Calculated properties

* HfO6Pb2Zr (P4mm): PW91 directionally averaged hole effective mass (harmonic mean) 0.575 m_0
* defect chalcopyrite CdGa2Se4 (I-4), -3% biaxial strain in the (001) plane, other dimensions held: LDA directionally averaged hole effective mass (harmonic mean) 0.259 m_0
* Ge2SSb2Te4 (R3m): vdW-DF-C09 directionally averaged hole effective mass (harmonic mean) 0.560 m_0
* InGa3Se4 (P3m1): LDA directionally averaged hole effective mass (harmonic mean) 0.161 m_0